Calculated properties

At the r²SCAN level, Ta2VMn3 (space group P6_3/mmc, no. 194) (remark: doubtful) shows a net moment of 0.69 μB/atom.